Simulation summary

When an isolated neutral Rh–W atom pair (lowest electronic state found, relative to the separate atoms) is calculated with scalar-relativistic r2SCAN (remark: not checked against measurements; lacks spin-orbit coupling, which matters here), the interaction energy (1.8 Å apart) is -1.287 eV and the interaction energy (2 Å apart) is -3.170 eV.
When an isolated pair of neutral Rb and Cs atoms (lowest electronic state found, relative to the separate atoms) is calculated with scalar-relativistic MP2 (remark: not checked against measurements), the interaction energy (0.9 Å apart) is 403.2 eV, the interaction energy (1 Å apart) is 274.3 eV, the interaction energy (1.1 Å apart) is 193.0 eV, the interaction energy (1.2 Å apart) is 138.2 eV, the interaction energy (1.3 Å apart) is 99.69 eV and the interaction energy (1.4 Å apart) is 72.96 eV.
We ran scalar-relativistic PBE0 on an isolated pair of neutral N and Ru atoms (lowest electronic state found, relative to the separate atoms) (remark: not checked against measurements) and found that its interaction energy (0.15 Å apart) is 10106.2 eV, its interaction energy (0.2 Å apart) is 5946.7 eV, its interaction energy (0.25 Å apart) is 3740.4 eV, its interaction energy (0.3 Å apart) is 2443.8 eV, its interaction energy (0.35 Å apart) is 1657.6 eV and its interaction energy (0.4 Å apart) is 1165.8 eV.
We ran scalar-relativistic LDA on an isolated neutral Ti–Br atom pair (lowest electronic state found, relative to the separate atoms) (remark: not checked against measurements) and found that its interaction energy (0.25 Å apart) is 8250.7 eV, its interaction energy (0.3 Å apart) is 5383.1 eV, its interaction energy (0.35 Å apart) is 3725.9 eV, its interaction energy (0.4 Å apart) is 2601.3 eV, its interaction energy (0.45 Å apart) is 1817.9 eV and its interaction energy (0.5 Å apart) is 1308.5 eV.
We ran scalar-relativistic ωB97M-V on an isolated pair of neutral Mg and Nb atoms (lowest electronic state found, relative to the separate atoms) (remark: not checked against measurements) and found that its interaction energy (0.5 Å apart) is 997.9 eV, its interaction energy (0.6 Å apart) is 553.2 eV, its interaction energy (0.7 Å apart) is 328.7 eV, its interaction energy (0.8 Å apart) is 210.5 eV, its interaction energy (0.9 Å apart) is 142.1 eV and its interaction energy (1 Å apart) is 97.51 eV.
When an isolated neutral Zn–Se atom pair (lowest electronic state found, relative to the separate atoms) is calculated with scalar-relativistic r2SCAN (remark: not checked against measurements), the interaction energy (1.2 Å apart) is 38.93 eV, the interaction energy (1.3 Å apart) is 24.11 eV, the interaction energy (1.4 Å apart) is 14.57 eV, the interaction energy (1.5 Å apart) is 8.380 eV, the interaction energy (1.6 Å apart) is 4.370 eV and the interaction energy (1.8 Å apart) is 0.245 eV.
When an isolated pair of neutral Sc and Ni atoms (lowest electronic state found, relative to the separate atoms) is calculated with scalar-relativistic r2SCAN (remark: not checked against measurements), the interaction energy (1.8 Å apart) is -2.523 eV.
When an isolated pair of neutral Mg and In atoms (lowest electronic state found, relative to the separate atoms) is calculated with scalar-relativistic CCSD(T) (remark: not checked against measurements), the interaction energy (0.5 Å apart) is 1127.2 eV, the interaction energy (0.6 Å apart) is 645.8 eV, the interaction energy (0.7 Å apart) is 397.6 eV, the interaction energy (0.8 Å apart) is 257.6 eV, the interaction energy (0.9 Å apart) is 164.7 eV and the interaction energy (1 Å apart) is 103.9 eV.
When an isolated neutral N–In atom pair (lowest electronic state found, relative to the separate atoms) is calculated with scalar-relativistic ωB97M-V (remark: not checked against measurements), the interaction energy (0.15 Å apart) is 11212.9 eV, the interaction energy (0.2 Å apart) is 6542.4 eV, the interaction energy (0.25 Å apart) is 4067.8 eV, the interaction energy (0.3 Å apart) is 2660.8 eV, the interaction energy (0.35 Å apart) is 1829.8 eV and the interaction energy (0.4 Å apart) is 1312.9 eV.
We ran scalar-relativistic MP2 on an isolated pair of neutral Ni and Ge atoms (lowest electronic state found, relative to the separate atoms) (remark: not checked against measurements; far from CCSD(T), as second order isn't enough) and found that its interaction energy (1.3 Å apart) is 17.07 eV, its interaction energy (1.4 Å apart) is 7.945 eV, its interaction energy (1.5 Å apart) is 2.113 eV, its interaction energy (1.6 Å apart) is -1.613 eV and its interaction energy (1.8 Å apart) is -5.350 eV.
We ran scalar-relativistic CCSD(T) on an isolated pair of neutral He and Rb atoms (lowest electronic state found, relative to the separate atoms) (remark: not checked against measurements) and found that its interaction energy (1.3 Å apart) is 9.764 eV, its interaction energy (1.4 Å apart) is 6.982 eV, its interaction energy (1.5 Å apart) is 4.964 eV, its interaction energy (1.6 Å apart) is 3.516 eV, its interaction energy (1.8 Å apart) is 1.762 eV and its interaction energy (2 Å apart) is 0.903 eV.
When an isolated neutral Al–Sr atom pair (lowest electronic state found, relative to the separate atoms) is calculated with scalar-relativistic Hartree-Fock (remark: not checked against measurements), the interaction energy (1.8 Å apart) is 8.173 eV, the interaction energy (2 Å apart) is 4.611 eV, the interaction energy (2.2 Å apart) is 2.504 eV, the interaction energy (2.4 Å apart) is 1.263 eV, the interaction energy (2.6 Å apart) is 0.542 eV and the interaction energy (2.8 Å apart) is 0.190 eV.
We ran scalar-relativistic CCSD(T) on an isolated pair of neutral Ne and Bi atoms (lowest electronic state found, relative to the separate atoms) (remark: not checked against measurements) and found that its interaction energy (0.8 Å apart) is 270.3 eV.
When an isolated neutral Y–Bi atom pair (lowest electronic state found, relative to the separate atoms) is calculated with scalar-relativistic r2SCAN (remark: not checked against measurements), the interaction energy (0.8 Å apart) is 748.6 eV, the interaction energy (0.9 Å apart) is 464.8 eV and the interaction energy (1 Å apart) is 298.4 eV.
We ran scalar-relativistic PBE0 on an isolated neutral B–Rb atom pair (lowest electronic state found, relative to the separate atoms) (remark: not checked against measurements) and found that its interaction energy (0.9 Å apart) is 69.73 eV, its interaction energy (1 Å apart) is 45.14 eV, its interaction energy (1.1 Å apart) is 29.34 eV, its interaction energy (1.2 Å apart) is 19.29 eV, its interaction energy (1.3 Å apart) is 12.91 eV and its interaction energy (1.4 Å apart) is 8.798 eV.
We ran scalar-relativistic Hartree-Fock on an isolated neutral Si–Ir atom pair (lowest electronic state found, relative to the separate atoms) (remark: not checked against measurements) and found that its interaction energy (0.6 Å apart) is 848.8 eV, its interaction energy (0.7 Å apart) is 502.1 eV and its interaction energy (0.8 Å apart) is 308.8 eV.